Computed values

Formula  Space group  Case  Theory  Remark  Result
W  Im-3m, #229  Pt solute substituting for W at the 71° mixed dislocation with Burgers vector 1/2⟨111⟩, 1/2⟨111⟩(110) slip system, dislocation line along ⟨111⟩, one defect every 8.2 Å along the dislocation  DFT (PBEsol)  -  distance from Pt to its nearest atom (in the bulk) 2.76 Å; Löwdin charge of Pt (in the bulk) 0.41 e
Si  Fd-3m, #227  interstitial Pt in the core of the full 60° dislocation, Burgers vector 1/2⟨110⟩, line along ⟨110⟩, glide plane (111), core structure: glide set, with a 5/7 ring and its core atoms paired along the line, one defect per 15.4 Å of line  r2SCAN meta-GGA  -  distance from Pt to its nearest atom (at the core, charge 0) 2.33 Å; Löwdin charge of Pt (at the core, charge 0) 0.28 e; distance of its best site from the core's centre (charge 0) 1.7 Å; excess Voronoi volume of its best site in the clean core (charge 0) 3.6 %
Pt interstitial in hydrogenated amorphous silicon nitride (a-SiN:H, 20 at.% H)  -  q = 0, ensemble mean over amorphous models, lowest-energy site in each  r2SCAN meta-GGA  this method missed its lab check; the glass is a bond-switching model  distance from Pt to its nearest atom 1.69 Å